DFT results

Within optB88-vdW//rev-vdW-DF2, the reaction HCOOH* + Br* → HCOO* + HBr* on Mo(321) (remark: the same calculation in rev-vdW-DF2 missed its lab check) is found to have an activation energy relative to the separately adsorbed reactants of 1.40 eV.
Within optB88-vdW//rev-vdW-DF2, CHC(O)O* + O* → CC(O)O* + OH* on Ru(10-15) (remark: the same calculation in rev-vdW-DF2 missed its lab check) is found to have an activation energy relative to the separately adsorbed reactants of 1.71 eV.